Simulation summary

rhombohedral PbY₂ZrO₆ (R3, rhombohedral)
functional: DFT (r2SCAN)
ρ: 6.37 g/cc
formation energy with respect to competing phases: 100 meV per atom
cohesive energy: 6.61 eV/atom

L21 ScCo₂Ge, j: 0.3, double counting: fixed, bands: pbesol, kelvin: 600
functional: PBEsol+DMFT at 600 K with J = 0.3 eV and a fixed double counting
share of the density of states projected onto magnetic ions at the poorer gap edge in dynamical mean-field theory (0 if there is no gap or a wide band sets it): 0.00 %

triclinic Cu₃VO₆ (P-1, triclinic)
functional: DFT (r2SCAN)
ρ: 4.71 g/cc
formation energy with respect to competing phases: 14 meV per atom
cohesive energy: 4.68 eV/atom

orthorhombic ZrNbAl (Pmmm, orthorhombic), NM calculation
functional: DFT (r2SCAN)
formation energy per atom: -0.37 eV/atom